Simulation summary

At the r2SCAN+rVV10 level, Pca2₁ ZrO₂ with 9.38% Ce on the cation sites (zero external stress, single Zr₂₉Ce₃O₆₄ SQS cell, concerted ferroelectric switching by O migration across the cation layers via Pbcm) shows a cell volume per cation at the saddle point of 33.76 Å3 and a theoretical electronic band gap (at the transition state) of 2.4 eV. According to r2SCAN+rVV10, ZrO₂:Mg (Pca2₁, 3.12% cation-site substitution, 1.56% of O sites vacant for charge balance) ((001) thin film, +1% epitaxial strain, one Zr₃₁MgO₆₃ SQS supercell, lowest unconstrained path found for ferroelectric switching of 32 f.u.) has a cell volume per cation at the saddle point of 34.52 Å3 and a theoretical electronic band gap (at the transition state) of 4.1 eV.